Simulation summary

Compound  Case  Method  Remark  Result
amorphous InGaZnO4 (cooled at 3 K/ps)  O atom (bonded to 1 Ga and 3 Zn; 3.37 Å from the defect) at an O vacancy (charge 0; the missing O was bonded to 1 In, 1 Ga and 2 Zn; nearest metals Ga at 1.7 Å, Zn at 1.7 Å, In at 2.6 Å, Zn at 2.8 Å and Ga at 3.7 Å)  LAK on r2SCAN geometries  such values missed their lab check; a learned potential made the glass; the sign means little, as η is near 1  oxygen-17 quadrupolar coupling C_Q -1.78 MHz
In-Zn-O in the amorphous phase (In:Zn at. ratio 5:1)  O atom (bonded to 3 In; 2.92 Å from the defect) (the higher in coupling of 2 such) at interstitial H (charge -1; as H on metal; nearest metals In at 1.8 Å, In at 2.6 Å, In at 2.7 Å, In at 3.0 Å and In at 3.1 Å)  HSE06 on r2SCAN geometries  such values missed their lab check; a learned potential made the glass; usually not the lowest form at this charge  oxygen-17 quadrupolar coupling C_Q 4.97 MHz
amorphous phase of In-Ga-Zn-O with 1:1:2 cation stoichiometry  O atom (bonded to 1 In and 3 Zn; 3.73 Å from the defect) at an O vacancy (charge 0; the missing O was bonded to 1 In and 3 Zn; nearest metals In at 1.6 Å, Zn at 1.8 Å, Zn at 2.3 Å, Zn at 2.4 Å and Ga at 3.6 Å)  HSE06 on r2SCAN geometries  such values missed their lab check; a learned potential made the glass  oxygen-17 quadrupolar coupling C_Q 3.07 MHz
amorphous phase of In-Ga-Zn-O with 2:1:1 cation stoichiometry  O atom (of a hydroxyl; neighbours Ga at 1.98 Å (which has 5 O), In at 2.32 Å (5 O), In at 2.34 Å (5 O); H at 0.986 Å; 0.99 Å from the defect) at interstitial H (charge +1; as a hydroxyl; nearest metals Ga at 2.4 Å, In at 2.7 Å, In at 2.8 Å, Ga at 2.9 Å and Zn at 3.0 Å)  LAK on r2SCAN geometries  such values missed their lab check; a learned potential made the glass  oxygen-17 quadrupolar coupling C_Q -5.13 MHz; EFG tensor asymmetry 0.48